Simulation summary

harmonic transition-state theory on optB88-vdW//rev-vdW-DF2 predicts that H transfer to the surface (Si$_{3}$H$_{8}$* → SiH$_{3}$SiH$_{2}$SiH$_{2}$* + H*) on the Si-terminated TaSi$_{2}$(10-12) slab with a preadsorbed F layer of 15.7 atoms nm⁻² (slab cell with a surface area of 1.53 nm²) (remark: the same calculation in rev-vdW-DF2 missed its lab check on clean surfaces' barriers; the layer has a lower arrangement that the search missed; the surface itself rearranges; counts from the reactant's rearranged layer; the search may have missed a lower arrangement of the layer; may include a further rebuilding of the surface) has a log10 of the reactive sticking probability at 300 °C, assuming no blocking by the layer of -6.4.

harmonic transition-state theory on RPBE//rev-vdW-DF2 predicts that dissociation of adsorbed SiH$_{4}$ into SiH$_{3}$* and H* on Si-terminated MoSi$_{2}$(112) (tetragonal phase) bearing 4.0 PF$_{3}$ per nm² (slab cell with a surface area of 1.24 nm²) (remark: the layer has a lower arrangement that the search missed; the surface itself rearranges; counts from the reactant's rearranged layer; the top may be too high, as its layer is in a higher form than the reactant's; the search may have missed a lower arrangement of the layer) has a log10 of the reactive sticking probability at 300 °C, assuming no blocking by the layer of -12.3.

harmonic transition-state theory on optB88-vdW//rev-vdW-DF2 predicts that the dissociation of adsorbed SiH$_{4}$ into adsorbed SiH$_{3}$ and H on the Si-terminated C54-TiSi$_{2}$(111) surface precovered with 10.3 CH$_{3}$/nm² (slab cell with a surface area of 1.36 nm²) (remark: the same calculation in rev-vdW-DF2 missed its lab check on clean surfaces' barriers; the layer has a lower arrangement that the search missed; the surface itself rearranges; may include a further rebuilding of the surface) has a log10 of the reactive sticking probability at 300 °C, assuming no blocking by the layer of -9.9.

harmonic transition-state theory on r²SCAN+rVV10//rev-vdW-DF2 predicts that BH$_{3}$(ads) → BH$_{2}$(ads) + H(ads) on Rh(211) with 1.7 nm⁻² of preadsorbed hexafluoroacetylacetonate (1.78 nm² cell, hfac: hexafluoroacetylacetonate) (remark: the same calculation in rev-vdW-DF2 missed its lab check on clean surfaces' barriers; the layer has a lower arrangement that the search missed; the search may have missed a lower arrangement of the layer; any barrier to entering the layer is left out; the slab's lower magnetic state isn't used) has a log10 of the reactive sticking probability at 300 °C, assuming no blocking by the layer of 0.0.